DFT results

Compound, Space group, Theory, Remark, Result
chalcopyrite BeSnAs2, -, Boltzmann equation in r2SCAN+rVV10, -, "lattice thermal conductivity anisotropy ratio κ_max/κ_min at 300 K (BTE, r2SCAN) 1.14; 300 K lattice thermal conductivity (LTC) in the lowest-κ direction from r2SCAN Boltzmann transport calculations 23.02 W/m-K; mean phonon Γ/ω (r2SCAN+vdW, 300 K) 0.3 %; r2SCAN BTE lattice thermal conductivity at 300 K, averaged over x, y and z 25.23 W/m-K"
In5SnSb3Te, P1, Boltzmann equation in r2SCAN+rVV10, without scattering by electrons, "lattice thermal conductivity anisotropy ratio κ_max/κ_min at 300 K (BTE, r2SCAN) 1.04; 300 K lattice thermal conductivity (LTC) in the lowest-κ direction from r2SCAN Boltzmann transport calculations 5.58 W/m-K; r²SCAN+rVV10 κl,avg at T = 300 K 5.7 W/m-K"
stannite Cu2BeSnS4, -, Boltzmann equation in r2SCAN+rVV10, -, "lattice thermal conductivity anisotropy ratio κ_max/κ_min at 300 K (BTE, r2SCAN) 1.09; 300 K lattice thermal conductivity (LTC) in the lowest-κ direction from r2SCAN Boltzmann transport calculations 7.41 W/m-K; mean phonon Γ/ω (r2SCAN+vdW, 300 K) 2.2 %; r2SCAN BTE lattice thermal conductivity at 300 K, averaged over x, y and z 7.83 W/m-K"
Sc2IrO6, P42/mnm, Boltzmann equation in r2SCAN, without scattering by spins, "lattice thermal conductivity anisotropy ratio κ_max/κ_min at 300 K (BTE, r2SCAN) 1.06; 300 K lattice thermal conductivity (LTC) in the lowest-κ direction from r2SCAN Boltzmann transport calculations 13.27 W/m-K; avg. lattice thermal conductivity (LTC) at 300 K with the r2SCAN meta-GGA 13.6 W/m-K"
YbZn2P2, P-3m1, Boltzmann equation in r2SCAN, without scattering by electrons, "lattice thermal conductivity anisotropy ratio κ_max/κ_min at 300 K (BTE, r2SCAN) 1.31; 300 K lattice thermal conductivity (LTC) in the lowest-κ direction from r2SCAN Boltzmann transport calculations 5.20 W/m-K; avg. lattice thermal conductivity (LTC) at 300 K with the r2SCAN meta-GGA 6.29 W/m-K"
Y2PtSe, Cmcm, Boltzmann equation in r2SCAN, "without scattering by electrons; metallic, and in good metals electrons carry most of the heat; the lattice part leaves out scattering by electrons, so may be too high", "lattice thermal conductivity anisotropy ratio κ_max/κ_min at 300 K (BTE, r2SCAN) 2.33; 300 K lattice thermal conductivity (LTC) in the lowest-κ direction from r2SCAN Boltzmann transport calculations 2.33 W/m-K; r2SCAN BTE lattice thermal conductivity at 300 K, averaged over x, y and z 4.30 W/m-K"
Bi6IrO12, R-3, Boltzmann equation in r2SCAN, without scattering by spins, "lattice thermal conductivity anisotropy ratio κ_max/κ_min at 300 K (BTE, r2SCAN) 1.42; 300 K lattice thermal conductivity (LTC) in the lowest-κ direction from r2SCAN Boltzmann transport calculations 1.59 W/m-K; avg. lattice thermal conductivity (LTC) at 300 K with the r2SCAN meta-GGA 1.81 W/m-K"
Ba2W2N5, C2/m, Boltzmann equation in r2SCAN+rVV10, without scattering by electrons, "lattice thermal conductivity anisotropy ratio κ_max/κ_min at 300 K (BTE, r2SCAN) 1.31; 300 K lattice thermal conductivity (LTC) in the lowest-κ direction from r2SCAN Boltzmann transport calculations 1.99 W/m-K; r2SCAN BTE lattice thermal conductivity at 300 K, averaged over x, y and z 2.28 W/m-K; average κ_lat (r2SCAN+vdW, 300 K, grain size 20 nm) 1.56 W/m-K"